La8GeSb3Te4 (R-3m) by r2SCAN+rVV10 => elastic shear modulus 32.5 GPa, elastic modulus 82.3 GPa, Poisson coefficient 0.27, volumetric mass density 6.30 g/cm³, incompressibility K 58.5 GPa, universal anisotropy factor A<sub>U</sub> 1.9